According to PET-OMat-S (machine-learned potential), Hf$_{2}$CoNiSi$_{2}$ (#160) (uniaxial strain ∥ [0001]: +1%) has a volume of 16 Å³/atom.
At the GGA-PBE level, B$_{2}$NP (#8) shows a volume of 9 Å³/atom.